Sr₂B₂S₅ [No. 1] / HSE06 / calculated largest spacing between adjacent energy levels near the Fermi level: 3.726 eV / calculated E_LUMO − E_HOMO: 3.726 eV
ordered Ba₀.₅Sr₀.₅CaCuN [No. 38] / r²SCAN+D3(BJ)-ATM / ΔHf: -0.51 eV/atom
Ba₂OsH₆ (111) surface [No. 225], 9.2 Å film / vdW-DF2 (remark: doubtful: the pseudopotential, basis or grid may have caused an error) / conduction band minimum below the vacuum level: 0.48 eV
SrHfPt (100) surface [No. 129], 11.7 Å film / HSE06 / vacuum work function: 3.06 eV
1T-TiTe2 [P-3m1] / LDA / density of states within about 0.4 eV of the Fermi energy: 0.560 states/eV per atom
ordered SnSSe₀.₇₅Te₀.₂₅ [No. 6] / rev-vdW-DF2 / density of states within about 0.4 eV of the Fermi energy: 0.123 states/eV per atom
Ni₂Se₃ (0001) surface [No. 167], 7.8 Å film / LDA (remark: doubtful: it includes the strain energy of another functional's geometry) / specific surface energy: 0.46 J/m^2
CdZn₆S₇ [No. 160], Bi incorporated on the Zn sublattice (site 2 of 6), 1 in 18 / LDA / total magnetic moment per cell: 1 Bohr magnetons / largest local spin magnetic moment μ_spin: 0.502 Bohr magnetons
SrCuGe (110) surface [No. 109], 12.1 Å film / optB88-vdW / vacuum work function: 3.54 eV
RuCoRh [Pmm2] / PBEsol / length of lattice vector a: 2.627 Å / unit-cell edge length b: 3.675 Å / c lattice constant: 7.754 Å / crystal density: 11.66 g/cm³ / average nearest-neighbor distance ⟨dNN⟩: 2.491 Å / Rh–neighbour distance averaged over the 12 closest atoms: 2.631 Å
V₂WNi [No. 123] / PET-OMat-S (machine-learned potential) / atomic volume: 13.5 Å³ per atom
MgCd2S3 [P-3m1], (10-10) surface, 9.8 Å film / PBEsol / IP: 5.15 eV